compound, symmetry, experiment, method, result
gold indium germanide (Au6InGe), Pmmm, -, DFT-r2SCAN, density 15.38 g/cm³; average nearest-neighbor distance ⟨dNN⟩ 2.802 Å
SrMgCdSi2, P42/mmc, -, DFT-PBEsol, density 4.262 g/cm³; average nearest-neighbor distance ⟨dNN⟩ 2.719 Å; unit-cell edge length a 4.437 Å; c-axis lattice parameter 11.10 Å; mean distance between the cadmium site and the 4 closest atoms 2.722 Å
Ba2In2P2O, I4/mmm, -, DFT-r2SCAN, density 5.457 g/cm³; average nearest-neighbor distance ⟨dNN⟩ 2.652 Å; unit-cell edge length a 4.662 Å; c-axis lattice parameter 16.30 Å; mean distance between the indium site and the 2 closest atoms 2.331 Å
AuZn2Sn, P4/mmm, -, DFT-PBEsol, density 10.16 g/cm³; average nearest-neighbor distance ⟨dNN⟩ 2.797 Å; unit-cell edge length a 3.168 Å; c-axis lattice parameter 7.268 Å; mean distance between the tin site and the 8 closest atoms 3.089 Å
intermetallic Ru3Ni7, C2/m, -, DFT-r2SCAN, density 10.11 g/cm³; average nearest-neighbor distance ⟨dNN⟩ 2.512 Å; unit-cell edge length a 13.00 Å; b 3.585 Å; c-axis lattice parameter 5.114 Å; lattice angle β of the conventional cell 100.2 degrees
CaAg4P2, R-3m, -, DFT-r2SCAN, density 6.721 g/cm³; average nearest-neighbor distance ⟨dNN⟩ 2.668 Å; unit-cell edge length a 4.437 Å; c-axis lattice parameter 23.20 Å; mean radius of the first coordination shell around the silver site 2.813 Å
SnTe, F-43m, "SnTe (cubic, Fm-3m): density 6.407 g/cm³ (polycrystal, main phase of sintered pellet with SnO2 and Te, powder XRD Rietveld)", DFT-r2SCAN, density 4.442 g/cm³; average nearest-neighbor distance ⟨dNN⟩ 3.104 Å; unit-cell edge length a 7.168 Å; shortest Sn nearest-neighbor distance 3.104 Å
lead gold zinc phosphide (Pb3Au2Zn2P4), P-3m1, -, DFT-r2SCAN, density 8.798 g/cm³; average nearest-neighbor distance ⟨dNN⟩ 2.633 Å; unit-cell edge length a 4.148 Å; c-axis lattice parameter 16.09 Å; mean distance between the gold site and the 3 closest atoms 2.408 Å
yttrium scandium aluminum nitride (YSc2AlN4), Cm, -, DFT-r2SCAN, density 4.675 g/cm³; average nearest-neighbor distance ⟨dNN⟩ 2.141 Å; unit-cell edge length a 10.52 Å; b 3.163 Å; c-axis lattice parameter 5.651 Å; lattice angle β of the conventional cell 98.40 degrees
ordered Al0.875Ga0.125P0.25As0.75, Pmm2, -, DFT-r2SCAN, density 3.596 g/cm³; average nearest-neighbor distance ⟨dNN⟩ 2.416 Å; unit-cell edge length a 3.976 Å; b 7.954 Å; c-axis lattice parameter 11.24 Å; mean distance between the aluminum site and the 4 closest atoms 2.433 Å
PbSrPBr, R3m, -, DFT-r2SCAN, density 5.306 g/cm³; average nearest-neighbor distance ⟨dNN⟩ 2.956 Å; unit-cell edge length a 4.268 Å; c-axis lattice parameter 24.14 Å; mean distance between the lead site and the 6 closest atoms 3.356 Å
MgZn3Se4, P-4m2, -, DFT-PBEsol, density 4.777 g/cm³; average nearest-neighbor distance ⟨dNN⟩ 2.462 Å; unit-cell edge length a 4.032 Å; c-axis lattice parameter 11.47 Å; mean distance between the magnesium site and the 4 closest atoms 2.550 Å